DFT results

compound  case  theory  remark  HOMO level, with the atom-side vacuum level as zero [eV]  E_LUMO vs. vacuum level on the side with the atom [eV]
one Mn atom on free-standing pristine monolayer WSe2 in the 1H phase, under 6% biaxial tension  where it lands, in a periodic sheet of 81 atoms  r2SCAN+rVV10  the spin state depends on the k-mesh  -4.54  -4.42
one Cd atom on free-standing monolayer 1T-SnS2 with two S vacancies, one in each face and as close as they can be  where it lands, in a periodic sheet of 46 atoms  HSE06+rVV10 on r2SCAN+rVV10 geometries  -  -5.98  -4.67